DFT (PBEsol) gives VNi₄S₄ in I4̄2m a bulk modulus of 132 GPa. DFT (PBEsol) gives CoGe4 in P3121 a bulk modulus of 108 GPa. MACE-MPA-0 (machine-learned potential) predicts that LiZrRhSn in F4̄3m has a bulk modulus of 138 GPa. DFT (PBEsol) gives Sc₂AlCo₃ in R3̄m (on the lattice of Sc2FeCo3) a bulk modulus of 181 GPa.